First-principles data

According to HSEsol, Ga1 In2 N3 [Cm, No. 8] has a calculated band gap of 1.00 eV.

At the DFT-PBE level, Li6 Si1 Te8 W1 [P-42m, No. 111] ((001) biaxial strain, ε = -1.6%) shows a cell volume per atom of 35.5 A^3/atom.